intermetallic CoNi2Al2, (10-11) surface slab, approximately 9 Å thick, indexed in the unit cell of the ordered structure by DFT (PBEsol) → work function 4.41 eV
intermetallic FeCo3 (I4/mmm), (100) slab, 5.2 Å thick film by r2SCAN meta-GGA → surface energy 2.53 J/m2
HfTi2SiO8 (P2), F_O (next to 1 Si), 1 out of 16 by DFT-LDA → net spin moment of the cell 1 μB, largest spin moment on one atom 0.453 μB
potassium gallium selenide KGaSe2 (C2/c), (001) slab, 16.1 Å thick film by HSE06 hybrid DFT → ionization energy 5.93 eV
vanadium cobalt nickel silicide V2CoNi2Si4 (P3m1) by MACE-MPA-0 (machine-learned potential) → shear modulus (Hill average) 54.60 GPa, Young's modulus (Hill average) 146.3 GPa, elastic constant C11 232.5 GPa, elastic constant C12 126.5 GPa, elastic constant C13 113.5 GPa, elastic constant C33 205.4 GPa
manganese aluminum (I41/amd), (101) slab, 13.2 Å thick film by DFT (PBEsol) → density of states within about 0.2 eV of the Fermi level 0.729 states/eV per atom, spin polarisation near the Fermi level -21.40 %, largest spin moment on one atom 3.407 μB
magnesium boron nitride (P4/mmm), Va_B[0], calculated in a cell of 56 atoms by BEEF-vdW (remark: doubtful) → net spin moment of the cell 0.042 μB, largest spin moment on one atom 0.299 μB
Ba2CN2I2 (C2/m) by r2SCAN meta-GGA → calculated widest gap near the Fermi level 3.972 eV, calculated gap between filled and empty levels 3.972 eV
Hg3ZnS4, (010) film, about 8 Å thick (on the ordered crystal's own axes), with Te for the outermost S by DFT (PBEsol) → ionization energy 4.96 eV
BaAg2GeSeTe3 (P1) by MS0 → calculated widest gap near the Fermi level 0.285 eV, calculated gap between filled and empty levels 0.194 eV
intermetallic ZrAuIn (P63/mmc), (11-20) slab, 9.6 Å thick film by HSE06 hybrid DFT (remark: doubtful: it includes the strain energy of another functional's geometry) → surface energy 1.23 J/m2
HgZn4S3Te2 (Cm), (010) slab, 8.1 Å thick film by PET-OMat-S (machine-learned potential) → surface energy 0.20 J/m2
Heusler LiNi2Ge, Pt_Ni, 1 out of 16 by r2SCAN+rVV10 → substitution energy -0.40 eV
intermetallic Mg4La2IrRh (Amm2), (010) slab, 6.2 Å thick film by r2SCAN meta-GGA → work function 3.26 eV
AgPb2ClBr4 (C2/m), Bi substituting for Pb, 1 in 6 by SCAN+rVV10 → net spin moment of the cell 1 μB, largest spin moment on one atom 0.430 μB
ordered Cd0.5Hg0.5Te (I-42d), (110) slab, 13.8 Å thick film by BLYP (remark: doubtful: it includes the strain energy of another functional's geometry) → surface energy 0.11 J/m2